Simulation summary

thermal ALD Ru on Ru(0001), pulse sequence Ru(CH2CHCHCH2)(CO)3 → O3 → H2 (doses: 10 Pa for 2 s then 100 Pa for 10 s then 100 Pa for 10 s, with 5 s purges) was studied in a mean-field microkinetic model on optB88-vdW//rev-vdW-DF2 (worse than guessing on published processes) (remark: this model missed its lab check; the precursor already loosens a ligand as it lands; the model has no sink for the precursor's carbon, so any that stays limits growth; no growth of Ru, with solid C favoured; that may be false, as this functional puts deposition too far uphill), where its net Ru growth per cycle at 200 °C equals 0.00 atoms/nm².